DFT results

Q: What does PET-MAD-S 1.6 (machine-learned potential) give for W3Mo2N5 (P-6m2) (+1.6% strain along the [11-20] axis, no transverse cell relaxation)?
A: The energy difference ΔE with respect to the unstrained lattice is 3.716 meV/atom and the σ (uniaxial, tension positive) is 7.334 GPa.

Task: estimate the DFT (LDA) result for MoWS4 (P-6m2) (ε_biax = -2% in the (0001) plane).
Answer: energy difference ΔE with respect to the unstrained lattice 14.13 meV/atom and average in-plane normal stress (+ tensile, − compressive) -6.614 GPa

Task: estimate the DFT (PBE) result for SiGe (P3m1) (+1.6% biaxial strain in (0001), no Poisson relaxation).
Answer: energy difference ΔE with respect to the unstrained lattice 6.588 meV/atom and average in-plane normal stress (+ tensile, − compressive) 2.907 GPa

Task: estimate the SevenNet-l3i5 (machine-learned potential) result for LuYZrTa (Pmm2) (-2.25% biaxial strain in the (001) plane, other dimensions held).
Answer: energy difference ΔE with respect to the unstrained lattice 16.05 meV/atom and average in-plane normal stress (+ tensile, − compressive) -4.810 GPa

Q: What does DFT (PBEsol) give for Sr4RhSbO8 (C2/m) (+2.25% strain along the [010] axis, no transverse cell relaxation)?
A: The energy difference ΔE with respect to the unstrained lattice is 5.316 meV/atom and the σ (uniaxial, tension positive) is 5.133 GPa.

Task: estimate the MACE-MPA-0 (machine-learned potential) result for Ag5CuSn2 (Pmm2) (-3% biaxial strain in the (001) plane).
Answer: energy difference ΔE with respect to the unstrained lattice 8.932 meV/atom and average in-plane normal stress (+ tensile, − compressive) -2.641 GPa

Task: estimate the PET-OMAD-S (machine-learned potential) result for rutile TiO2 (uniaxial strain ε = +2% along [001]).
Answer: energy difference ΔE with respect to the unstrained lattice 4.448 meV/atom and σ (uniaxial, tension positive) 6.947 GPa

Q: What does SevenNet-0 (machine-learned potential) give for Fe3Co4 (R-3m) (+2.4% strain along the [11-20] axis, no transverse cell relaxation)?
A: The energy difference ΔE with respect to the unstrained lattice is 5.813 meV/atom and the σ (uniaxial, tension positive) is 6.950 GPa.

Task: estimate the CHGNet 0.3.0 (machine-learned potential) result for hexagonal diamond Si (P63/mmc) (-1.2% uniaxial strain along [1-100]).
Answer: energy difference ΔE with respect to the unstrained lattice 1.171 meV/atom and σ (uniaxial, tension positive) -1.467 GPa

Q: What does PET-OMat-S (machine-learned potential) give for Ti6CN5 (C2/m) (+3% biaxial strain in (001), no Poisson relaxation)?
A: The energy difference ΔE with respect to the unstrained lattice is 32.62 meV/atom and the average in-plane normal stress (+ tensile, − compressive) is 16.67 GPa.

Task: estimate the DFT (PBEsol) result for GaAl2PAs2 (P3m1) (ε_biax = -3.6% in the (0001) plane).
Answer: energy difference ΔE with respect to the unstrained lattice 32.23 meV/atom and average in-plane normal stress (+ tensile, − compressive) -6.831 GPa

Q: What does non-SCC DFTB (tight binding) give for SiO2 (C2/c) (uniaxial strain ε = -0.8% along [001])?
A: The energy difference ΔE with respect to the unstrained lattice is 0.105 meV/atom and the σ (uniaxial, tension positive) is -0.290 GPa.

Q: What does SevenNet-0 (machine-learned potential) give for Ba3ZrSn2O9 (P4/mmm) (ε_biax = +1.2% in the (001) plane)?
A: The energy difference ΔE with respect to the unstrained lattice is 3.677 meV/atom and the average in-plane normal stress (+ tensile, − compressive) is 3.218 GPa.

Task: estimate the DFT (PBE) result for Ge4SSe7 (C2) (ε_biax = +1.5% in the (010) plane).
Answer: energy difference ΔE with respect to the unstrained lattice 1.657 meV/atom and average in-plane normal stress (+ tensile, − compressive) 0.592 GPa

Q: What does revPBE+D3(BJ) give for InGa3Se4 (P3m1) (uniaxial strain ε = +2.4% along [11-20])?
A: The energy difference ΔE with respect to the unstrained lattice is 4.099 meV/atom and the σ (uniaxial, tension positive) is 1.652 GPa.

Q: What does PET-OMAD-S (machine-learned potential) give for a 2D sheet of HfNbS4 (-1% in-plane biaxial strain)?
A: The energy difference ΔE with respect to the unstrained lattice is 1.996 meV/atom and the mean normal membrane stress (tension positive) is -0.944 N/m.